Mo6Ta5Zr(001) surface in Immm, no. 71, 13.6 Å slab / HSE03 / work function φ 4.8 eV
Bi2Sb2STe5, neutral Bi monovacancy (next to 2 S and 4 Te) in a sheet, 20 atoms/cell / r2SCAN+D3(BJ) (remark: doubtful: the cell, or its vacuum, may be too small for this result) / work function φ 5.3 eV
Ta3NbN4 in Imm2, (100) surface, 5.9 Å film / r2SCAN / work function φ 4.4 eV
GaRuMg(100) surface in Amm2, no. 38, 10.5 Å slab / r2SCAN+SOC / work function φ 4.3 eV
PdCo2Ti2(101) surface in P4/mbm, no. 127, 9.3 Å slab / MS-B86bl / work function φ 3.7 eV
NbSe5, substitutional Te on the Se site (next to 1 Nb and 2 Se) in a sheet, 1/30 substitution / WC (remark: doubtful) / work function φ 4.3 eV
Mo2ZrSiC4(11-20) surface in P3m1, no. 156, 5.1 Å slab / r2SCAN / work function φ 4.0 eV
BiGaPt2Hf2, (110) surface slab, ≈9 Å thick, Bi → Sb substitution at the outermost Bi sites / SG4 / work function φ 4.0 eV
Cu3Pt3Ti2(10-10) surface in R32, no. 155, 10.1 Å slab / HSE06 / work function φ 4.4 eV
Sc2PBi(11-20) surface in P6_3/mmc, no. 194, 5.7 Å slab / PBEsol / work function φ 3.9 eV
Cu4ScP2, (11-20) surface slab, ca. 8 Å thick, in the ordered crystal's own setting, outermost Cu sites occupied by Au / HSE06 / work function φ 5.0 eV
WTa2C3(001) surface in I4/mmm, no. 139, 6.6 Å slab / TM / work function φ 3.6 eV
CoAuS2(010) surface in P2/c, no. 13, 16.6 Å slab / vdW-DF3-opt1 / work function φ 5.3 eV
MnNb4Ta3(110) surface in P4/mmm, no. 123, 4.5 Å slab / HSE06 (remark: doubtful: the cells may be in different spin or electronic states, so their differences needn't come from the stated change) / work function φ 4.5 eV
Al2GaC(10-10) surface in P6_3/mmc, no. 194, 7.9 Å slab / GAM / work function φ 4.0 eV
Ni6CoHf2(001) surface in C2/m, no. 12, 5.9 Å slab / r2SCAN+rVV10 / work function φ 4.9 eV